An Y atom occupying an Al lattice site in 2H-AlN (charge +1, spin 1/2, about Cs symmetry, nucleus: N with 3 Al at 1.91 to 1.96 Å and 1 Y at 2.21 Å, with the most spin) was studied in r2SCAN on HSE06 geometries (remark: in a test radical the isotropic part was over 25% off the all-electron value), where its isotropic ¹⁴N hyperfine coupling a equals 37.9 MHz and its axial ¹⁴N hyperfine coupling b (A∥ = a + 2b) equals 28.5 MHz.